Compound; Space group; Functional; Mean hole mass within the layers in r2SCAN [mₑ]
HfNCl; R-3m, #166; derived from a calculation of effective masses (r²SCAN on HSE06+D3's structure, without spin-orbit coupling); 1.31
BiSI; P3m1, #156; derived from a calculation of effective masses (r²SCAN on HSE06+D3's structure, without spin-orbit coupling); 0.77